HSE06 on r2SCAN geometries gives an O atom (bonded to 2 In, 1 Ga and 1 Zn at 2.04 to 2.25 Å) in non-crystalline InGaZnO$_4$ (defect-free, quenched sample 7) (remark: such values missed their lab check; a learned potential made the glass) a ¹⁷O C_Q of -2.50 MHz.